Computed values

r²SCAN+rVV10 run on orthorhombic Pd3S(111)/cubic CdS(100) interface (remark: this method failed a lab check: work of separation) finished: ideal work of separation = 1.65 J/m²
r²SCAN+rVV10 run on P63/m PrBr3(10-10) on R-3m RbSmS2(10-14) finished: ideal work of separation = 0.33 J/m², d_min (film–substrate) = 2.86 Å, interface dipole potential = 1.27 eV
r²SCAN+rVV10 run on tetragonal MnAl(101)/cubic Rb2Te(110) interface (remark: this method failed a lab check: work of separation) finished: ideal work of separation = 0.58 J/m²
r²SCAN+rVV10 run on hexagonal TaSi2(10-10)/orthorhombic Sb2S3(100) interface (remark: this method failed a lab check: work of separation) finished: ideal work of separation = 1.66 J/m²
r²SCAN+rVV10 run on Cu(111)/Si-terminated W5Si3-structured Mo5Si3(110) interface finished: ideal work of separation = 3.19 J/m², adhesion energy Wad (capped at twice the metal's surface energy) = 3.19 J/m², Young contact angle θY = 44 °, metal–substrate distance = 1.53 Å
r²SCAN+rVV10 run on tetragonal ZnGeP2(110)/cubic TbNiSb(110) interface finished: ideal work of separation = 1.55 J/m², d_min (film–substrate) = 2.27 Å, interface dipole potential = 1.39 eV
r²SCAN+rVV10 run on orthorhombic Mo2C(010)/A15 Nb3Au(110) interface finished: ideal work of separation = 5.12 J/m², d_min (film–substrate) = 2.14 Å, contact potential difference Φ(Mo2C) − Φ(Nb3Au) = 0.17 eV
r²SCAN+rVV10 run on cubic BaMoO3(100)/monoclinic Sc2Si2O7(110) interface (remark: this method failed a lab check: work of separation) finished: ideal work of separation = 1.12 J/m²
r²SCAN+rVV10 run on tetragonal AlInP2(112) [zincblende (110)]/orthorhombic LaScO3(100) interface finished: ideal work of separation = 1.65 J/m², d_min (film–substrate) = 1.78 Å, interface dipole potential = 1.53 eV
r²SCAN+rVV10 run on I4/mmm KrF2(101) on R-3m Ba3As2O8(01-12) finished: ideal work of separation = 0.43 J/m², d_min (film–substrate) = 2.41 Å, interface dipole potential = 1.60 eV
r²SCAN+rVV10 run on δ-Ni2Si(100)/orthorhombic Nb2B3(010) interface finished: ideal work of separation = 4.86 J/m², d_min (film–substrate) = 2.16 Å, contact potential difference Φ(Ni2Si) − Φ(Nb2B3) = 0.40 eV
r²SCAN+rVV10 run on 4H SiC(10-10)/cubic ZnGa2O4(111) interface finished: ideal work of separation = 3.61 J/m², d_min (film–substrate) = 1.62 Å, interface dipole potential = 2.55 eV
r²SCAN+rVV10 run on Pd(001) on BeO(10−10) (wurtzite structure) (remark: this method failed a lab check: a work of adhesion's change between two substrates) finished: ideal work of separation = 0.95 J/m², adhesion energy Wad (capped at twice the metal's surface energy) = 0.95 J/m², Young contact angle θY = 123 °
r²SCAN+rVV10 run on P-3m1 Ac2O3(0001) on P63/mmc InSe(0001) finished: ideal work of separation = 0.38 J/m², d_min (film–substrate) = 3.41 Å, interface dipole potential = -0.03 eV
r²SCAN+rVV10 run on cubic PbS(100)/hexagonal CuAlO2(10-10) interface finished: ideal work of separation = 0.49 J/m², d_min (film–substrate) = 2.98 Å, interface dipole potential = -0.02 eV
r²SCAN+rVV10 run on cubic LaPd3(110)/cubic CdSe(110) interface (remark: this method failed a lab check: work of separation) finished: ideal work of separation = 1.87 J/m²
r²SCAN+rVV10 run on tetragonal ZrO2(001)/orthorhombic Sr3Sn2O7(100) interface finished: ideal work of separation = 1.09 J/m², d_min (film–substrate) = 2.05 Å, interface dipole potential = 2.62 eV
r²SCAN+rVV10 run on tetragonal YSi2(001)/cubic Mo3Ge(100) interface finished: ideal work of separation = 3.67 J/m², d_min (film–substrate) = 2.44 Å, contact potential difference Φ(YSi2) − Φ(Mo3Ge) = 0.42 eV
r²SCAN+rVV10 run on C2/m Ga2O3(100) on F-43m CdS(100) finished: ideal work of separation = 0.55 J/m², d_min (film–substrate) = 2.35 Å, interface dipole potential = 0.10 eV
r²SCAN+rVV10 run on P63/mmc AuSn(10-10) on P63/mmc InGaO3(0001) (remark: this method failed a lab check: work of separation) finished: ideal work of separation = 1.13 J/m²
r²SCAN+rVV10 run on tetragonal Ca4As2O(001)/cubic KMgF3(100) interface finished: ideal work of separation = 0.59 J/m², d_min (film–substrate) = 2.32 Å, interface dipole potential = 0.72 eV
r²SCAN+rVV10 run on orthorhombic RuB2(110)/tetragonal InGaP2(112) [zincblende (110)] interface (remark: this method failed a lab check: work of separation) finished: ideal work of separation = 2.08 J/m²
r²SCAN+rVV10 run on CuAu(101)/ζ-Fe2N-structured Mo2C(111) interface finished: ideal work of separation = 2.98 J/m², adhesion energy Wad (capped at twice the metal's surface energy) = 2.81 J/m², Young contact angle θY = 0 °, metal–substrate distance = 1.40 Å
r²SCAN+rVV10 run on Pb(001)/Sr-terminated cubic perovskite-structured SrVO3(001) interface finished: ideal work of separation = 0.61 J/m², adhesion energy Wad (capped at twice the metal's surface energy) = 0.61 J/m², Young contact angle θY = 73 °
r²SCAN+rVV10 run on orthorhombic Si2CN4(100)/tetragonal AgInSe2(110) interface finished: ideal work of separation = 0.80 J/m², d_min (film–substrate) = 1.89 Å, interface dipole potential = 0.72 eV
r²SCAN+rVV10 run on cubic HfO2(111)/orthorhombic AlGaN2(010) [wurtzite (10-10)] interface finished: ideal work of separation = 1.73 J/m², d_min (film–substrate) = 1.93 Å, interface dipole potential = 0.00 eV
r²SCAN+rVV10 run on bcc Mo(110)/cubic Cu3NbS4(110) interface (remark: this method failed a lab check: work of separation) finished: ideal work of separation = 2.34 J/m²
r²SCAN+rVV10 run on P21/m TaS3(10-1) on I41/amd YSi2(103) finished: ideal work of separation = 0.57 J/m², d_min (film–substrate) = 2.22 Å, contact potential difference Φ(TaS3) − Φ(YSi2) = 0.62 eV
r²SCAN+rVV10 run on tetragonal Zr2Si(101)/orthorhombic Ge2ON2(110) interface (remark: this method failed a lab check: work of separation) finished: ideal work of separation = 3.11 J/m²
r²SCAN+rVV10 run on SiC(110) [F-43m]/α-Cr2O3(01-12) interface finished: ideal work of separation = 1.67 J/m², d_min (film–substrate) = 1.57 Å, interface dipole potential = 1.58 eV
r²SCAN+rVV10 run on orthorhombic BaMgF4(010)/zircon-type CaCrO4(101) interface finished: ideal work of separation = 0.86 J/m², d_min (film–substrate) = 2.21 Å, interface dipole potential = 1.37 eV
r²SCAN+rVV10 run on CsCl-type TmTl(111)/orthorhombic Ca2Sn(100) interface (remark: this method failed a lab check: work of separation) finished: ideal work of separation = 1.64 J/m²